Calculated properties

## tetragonal In4Sn3Pb (#121)
PBEsol results
volume: 27.1 Å³ per atom

## cubic Ta2MoCo (#225)
PBE results
K_0: 218 GPa